Computed values

Task: estimate the the Boltzmann equation for a metal (r2SCAN, scaled by Ziman's formula, with PBEsol's spin-orbit correction) result for Hf1 N1 Ta2 (space group P4/nmm).
Answer: phonon-limited resistivity at 77 K by Ziman's formula in r2SCAN, with any correction for spin-orbit coupling 6.62 μΩ cm

Task: estimate the r2SCAN meta-GGA result for As2 Ni1 U1 (space group P4/nmm).
Answer: computed band gap 0.00 eV

Q: What does DFT (PBEsol) give for Ge2 La3 Ni2 (space group Immm)?
A: The shear modulus is 21 GPa and the Young's modulus is 56 GPa.

Q: What does r2SCAN meta-GGA give for Ca3 La1 (space group R-3m) (non-spin-polarized)?
A: The energy of formation is 0.05 eV per atom.

Task: estimate the HSE06 hybrid DFT result for As4 Cd1 Ga4 S1 (space group Cm).
Answer: computed least direct gap 1.43 eV

Task: estimate the r2SCAN meta-GGA result for the (001) surface of N4 Ti4 V1 (space group I4/m).
Answer: surface energy 1.66 J/m²

Task: estimate the r2SCAN meta-GGA result for the (211) surface of B1 Fe6 Ga2 (space group Fm-3m).
Answer: surface energy 1.88 J/m²

Q: What does DD-r2SCANH with spin-orbit coupling give for perovskite CaHfO3?
A: The computed band gap is 7.19 eV.

Task: estimate the r2SCAN meta-GGA result for famatinite-type InGa3P4.
Answer: density 4.32 g/cm³, energy above competing phases 15 meV/atom and cohesive energy 3.53 eV/atom

Task: estimate the r2SCAN+rVV10 result for the (101) surface of Ge8 Pd21 (space group I41/a).
Answer: work function 4.75 eV

Task: estimate the r2SCAN meta-GGA result for the (100) surface of Rb2 S7 Sb4 (space group P21/c).
Answer: surface energy 0.17 J/m²

Q: What does r2SCAN meta-GGA give for H-type La2Si2O7 (space group P-1)?
A: The highest vibration at Γ, without the longitudinal shift is 1031 cm⁻¹, the strongest Raman line between 120 and 400 cm⁻¹ is 335 cm⁻¹, the scattering efficiency of the strongest Raman line between 120 and 400 cm⁻¹ is 20.5 10⁻⁹ per cm and steradian, the share of the strongest Raman line between 120 and 400 cm⁻¹ in the spectrum's area is 8 % and the scattering efficiency of all the Raman lines between 120 and 400 cm⁻¹, longitudinal ones aside is 150.4 10⁻⁹ per cm and steradian.

Task: estimate the r2SCAN meta-GGA result for Hf2 Ir1 Mn3 (space group R-3m).
Answer: volume 15.9 Å³ per atom

Task: estimate the r2SCAN+rVV10 result for the (0001) surface of Bi3 Cu1 Nd5 (space group P63/mcm).
Answer: work function 2.93 eV

Task: estimate the r2SCAN+rVV10 result for As3 Na4 (space group Cmcm).
Answer: plasma frequency along a 3.03 eV, plasma frequency along b 0.48 eV, plasma frequency along c 1.12 eV and highest plasma frequency of any direction 3.03 eV

Q: What does r2SCAN with the coupling to phonons give for In2 Se1 (space group P-3m1)?
A: The Sommerfeld coefficient γ in r2SCAN, with any correction for spin-orbit coupling is 3.34 mJ/(mol K²).

Q: What does TASK give for double perovskite NaLaMgWO6 (space group C2/m)?
A: The computed band gap is 4.03 eV.

Q: What does r2SCAN+rVV10 give for SrHfSb2 (space group R-3m)?
A: The net moment is 0.00 μB per atom.

Q: What does r2SCAN meta-GGA give for NaSbS2 (space group C2/m)?
A: The computed Kane energy of the transition across the least direct gap is 4.90 eV.

Q: What does r2SCAN meta-GGA give for Fe3 Mn1 Nb2 (space group P63/mmc)?
A: The bulk modulus is 164 GPa.

Q: What does DFT (PBEsol) give for bcc Fe (space group Im-3m)?
A: The phonon-limited resistivity at 300 K along the best direction is 5.92 μΩ cm, the mean spin polarisation of a current that phonons alone scatter is 21 %, the size of the mean spin polarisation of a current that phonons alone scatter is 21 % and the largest spin polarisation along any direction of a current that phonons alone scatter is 21 %.

Q: What does r2SCAN meta-GGA give for Li1 O6 Sb1 Te1 (space group R3)?
A: The energy of formation is -1.44 eV per atom.

Q: What does r2SCAN meta-GGA give for the (100) surface of BaZn2Sn2 (space group P4/nmm)?
A: The work function is 3.54 eV.

Task: estimate the phonons alone in r2SCAN, at 300 K result for Cu2 Ga1 La2 (space group Immm).
Answer: mean free path of electrons at 300 K in r2SCAN, with any correction for spin-orbit coupling 0.9 nm and phonon-limited resistivity at 300 K in r2SCAN, with any correction for spin-orbit coupling 167.51 μΩ cm

Task: estimate the HSE06+D3 result for MnIn2F6 (space group P-1) (remark: the magnetic order is undecided).
Answer: net moment 0.00 μB per atom

Task: estimate the r2SCAN meta-GGA result for CaNb2Tc3 (space group P4/mmm).
Answer: volume 17.6 Å³ per atom

Task: estimate the r2SCAN, of the electrons alone, at long wavelengths result for Na2CdSiO4 (space group I-42m).
Answer: birefringence 0.142 and refractive index 1.687

Q: What does r2SCAN meta-GGA give for O1 Sc3 Zr1 (space group C2/m)?
A: The net moment is 0.00 μB per atom.

Task: estimate the isotropic Eliashberg theory in r2SCAN result for Ga1 Nb1 Si1 (space group Cmcm).
Answer: superconducting temperature by isotropic Eliashberg theory in r2SCAN, with any correction for spin-orbit coupling 0.0 K

Task: estimate the r2SCAN meta-GGA result for O6 Sb1 Ti1 Tl1 (space group P312).
Answer: lattice thermal conductivity along a at 300 K by the Boltzmann equation in r2SCAN 6.66 W/(m K), lattice thermal conductivity along b at 300 K by the Boltzmann equation in r2SCAN 6.66 W/(m K), lattice thermal conductivity along c at 300 K by the Boltzmann equation in r2SCAN 6.04 W/(m K), free path beyond which half of the heat is carried at 300 K by the Boltzmann equation in r2SCAN 35.5 nm, mean lattice thermal conductivity with one isotope of each element at 300 K by the Boltzmann equation in r2SCAN 6.47 W/(m K) and share of the heat-carrying phonons' scattering that is by four-phonon collisions at 300 K by the Boltzmann equation in r2SCAN 5.7 %

Q: What does r2SCAN meta-GGA give for S4 Sc2 Y1 (space group Cmmm) (spin-orbit: if heavy)?
A: The phonon-limited resistivity at 300 K along the best direction in r2SCAN, with any correction for spin-orbit coupling is 24.71 μΩ cm, the ratio of the highest to the lowest resistivity by direction in r2SCAN, with any correction for spin-orbit coupling is 1.07, the phonon-limited resistivity at 77 K by Ziman's formula in r2SCAN, with any correction for spin-orbit coupling is 2.72 μΩ cm, the rise of the phonon-limited resistivity with temperature at 300 K in r2SCAN, with any correction for spin-orbit coupling is 0.387 % per K, the Drude lifetime of the electrons at 300 K in r2SCAN, with any correction for spin-orbit coupling is 14.5 fs and the plasma energy in r2SCAN, with any correction for spin-orbit coupling is 3.62 eV.

Task: estimate the HSE06 hybrid DFT result for Ge1 O4 Zn2 (space group Imma).
Answer: computed least direct gap 3.42 eV, computed band gap with spin-orbit coupling 3.23 eV, density 6.06 g/cm³ and energy above competing phases 52 meV/atom
In experiments on Ge1 O4 Zn2 (R-3), the band gap is 4.68 eV, the band gap is 4.9 eV (300 K) and the density is 4.823 g/cm³.